DFT results

C12H13NO3S (P21) / r²SCAN+rVV10 / dNN(H–N) 1.02 angstrom / dNN(C–H) 1.08 angstrom / dNN(C–O) 1.21 angstrom / shortest C–C distance 1.38 angstrom / dNN(C–S) 1.77 angstrom
DyBi2O4Cl (P4/mmm, #123) / DFT-r2SCAN / dNN(Bi–O) 2.23 angstrom / dNN(Dy–O) 2.37 angstrom / dNN(Bi–Cl) 3.38 angstrom
MgZrZn4 (P6/mmm) / DFT-r2SCAN / shortest Zn–Zn distance 2.49 angstrom / dNN(Zr–Zn) 2.89 angstrom / dNN(Mg–Zn) 2.99 angstrom
CsMn2O4 (Pmmn, #59) / r²SCAN+U / dNN(Mn–O) 1.91 angstrom / dNN(Cs–O) 2.87 angstrom
RbNiAsF6 (P3, #143) / r²SCAN+U / dNN(As–F) 1.91 angstrom / dNN(Ni–F) 1.94 angstrom / dNN(Rb–F) 2.73 angstrom
C3H11MnNO8P2 (P-1, #2) / r²SCAN+U+rVV10 / dNN(H–O) 0.98 angstrom / dNN(N–H) 1.02 angstrom / dNN(H–C) 1.09 angstrom / dNN(C–O) 1.45 angstrom / dNN(P–O) 1.50 angstrom / dNN(Mn–O) 2.10 angstrom
Cu3CoS4 (I-42m) / DFT-r2SCAN / dNN(Co–S) 2.18 angstrom / dNN(Cu–S) 2.25 angstrom
Fe5Ni4Cu (P-1, #2) / DFT-r2SCAN / dNN(Fe–Ni) 2.45 angstrom / shortest Fe–Fe distance 2.49 angstrom / dNN(Ni–Cu) 2.49 angstrom
Tl2TaF7 (C2/c, #15) / DFT-r2SCAN / dNN(Ta–F) 1.94 angstrom / dNN(Tl–F) 2.70 angstrom
Cr3TeO8 (P6_3mc, #186) / r²SCAN+U / dNN(Cr–O) 1.88 angstrom / dNN(Te–O) 1.91 angstrom
HfZrMoPd (F-43m) / DFT-r2SCAN / dNN(Hf–Pd) 2.86 angstrom / dNN(Zr–Mo) 2.86 angstrom
Pd3IrSe8 (R-3m, #166) / r²SCAN+rVV10 / dNN(Ir–Se) 2.48 angstrom / dNN(Pd–Se) 2.50 angstrom
Hf2N (dihafnium nitride) (R-3m, #166) / DFT-r2SCAN / dNN(Hf–N) 2.24 angstrom
Sr2Rh6As5 (I4/mmm) / DFT-r2SCAN / dNN(Rh–As) 2.42 angstrom / dNN(Sr–As) 3.28 angstrom
Sn3Se2S (P-3m1, #164) / r²SCAN+rVV10 / dNN(Sn–S) 2.91 angstrom / dNN(Sn–Se) 2.98 angstrom
VCr2Ru (F-43m, #216) / DFT-r2SCAN / shortest Cr–Cr distance 2.58 angstrom / dNN(V–Cr) 2.58 angstrom / dNN(V–Ru) 2.58 angstrom